Computed values

PET-MAD-S 1.6 (machine-learned potential) run on CaInGaTe2S2 (P1) finished: bulk modulus B0 = 22 GPa
Stillinger-Weber (force field) run on Zn2Hg4Se3S3 (P1) finished: bulk modulus B0 = 66 GPa
MACE-MPA-0 (machine-learned potential) run on Cd4Se3O (Cm) finished: bulk modulus B0 = 47 GPa
DFT-PBEsol run on K2AgCuTe2 (P-6m2) finished: bulk modulus B0 = 30 GPa
DFT-PBEsol run on MgScAuPt (P4mm) finished: bulk modulus B0 = 113 GPa
DFT-PBEsol run on β1-Cu3Al finished: bulk modulus B0 = 154 GPa
MACE-MPA-0 (machine-learned potential) run on WMoO6 (R3m) finished: bulk modulus B0 = 115 GPa
SevenNet-l3i5 (machine-learned potential) run on Ba2AgO4 (I4/mmm) finished: bulk modulus B0 = 76 GPa
PET-OMat-S (machine-learned potential) run on ScAsS3 (R3c) finished: bulk modulus B0 = 22 GPa
vdW-DF3-opt2 run on KBaHgSb (F-43m) finished: bulk modulus B0 = 26 GPa
DFT-r2SCAN run on YCu3P (I4mm) finished: bulk modulus B0 = 124 GPa
DFT-PBEsol run on Fe5Ru (Cmmm) finished: bulk modulus B0 = 220 GPa
DFT-PBEsol run on Ag2InAlTe4 (I-4) finished: bulk modulus B0 = 47 GPa
DFT (LDA) run on B1 silver bromide finished: bulk modulus B0 = 64 GPa; vs expt.: bulk modulus 40.6 GPa
PET-OMAD-S (machine-learned potential) run on Sc6BiSbPS3 (C2) finished: bulk modulus B0 = 86 GPa
DFT-PBEsol run on La2Pd2Ge (Immm) finished: bulk modulus B0 = 94 GPa